* LiNi3Cu3Ga (Amm2, orthorhombic): r²SCAN density 8.154 g/cm³, mean distance to the nearest neighbour 2.479 Å, lattice constant a 4.092 Å, lattice constant b 5.041 Å, lattice constant c 8.755 Å, mean distance from the Ga site to its 12 nearest neighbours 2.524 Å
* FeNiP2Br2 (Pm, monoclinic), (001) plane strained biaxially by -2.4%: GGA-PBEsol density of states within about 0.2 eV of the Fermi level 0.560 states/eV per atom, energy relative to the unstrained cell 8.896 meV/atom, mean in-plane stress, positive in tension -3.665 GPa
* ScInN2 (Pmmn): PET-OMat-S (machine-learned potential) shear modulus (Hill average) 101.1 GPa, Young's modulus (Hill average) 254.8 GPa, Poisson's ratio (Hill average) 0.261, longitudinal speed of sound in a polycrystal 7.011 km/s, transverse speed of sound in a polycrystal 3.990 km/s, elastic Debye temperature 572.3 K
* Al2O3 (R3m, rhombohedral), under uniaxial strain of -1.2% in the [0001] direction: GGA-PBEsol lowest optical phonon at the zone centre (negative if imaginary) 231.4 cm⁻¹